Calculated properties

LaNiBi in F-43m / BLYP / V/N: 27 Å^3/atom